Calculated properties

bismuth tellurochloride (BiTeCl) (P3m1, No. 156) (gap: HSE06, wavelength: 589, thickness: 500) was studied in r2SCAN+D4 with independent particles and HSE06's gap, at 589 nm, where its refractive index at 589 nm equals 3.50 and its birefringence at 589 nm equals 0.592.
YTeI (C2/m, No. 12) (gap: HSE06, wavelength: 589, thickness: 500) was studied in r2SCAN+D4 with independent particles and HSE06's gap, at 589 nm, where its refractive index at 589 nm equals 2.82 and its birefringence at 589 nm equals 0.486.
CdY2SeS3 (R-3m, No. 166) (gap: HSE06, wavelength: 589, thickness: 500) was studied in r2SCAN+D4 with independent particles and HSE06's gap, at 589 nm, where its refractive index at 589 nm equals 2.55 and its birefringence at 589 nm equals 0.076.
HfMnF6 (Pmn2_1, No. 31) (gap: HSE06, wavelength: 589, thickness: 500) was studied in r2SCAN+U with independent particles and HSE06's gap, at 589 nm, where its refractive index at 589 nm equals 1.62 and its birefringence at 589 nm equals 0.054.